Calculated properties

MgPd14Au (Amm2) / DFT-r2SCAN / plasma frequency 4.39 eV / rms Fermi velocity 3.25 ×10⁵ m/s / resistivity times mean free path 10.4 ×10⁻¹⁶ Ω m² / lowest plasma frequency 3.56 eV / highest plasma frequency 4.76 eV / resistivity times mean free path along best axis 8.89 ×10⁻¹⁶ Ω m²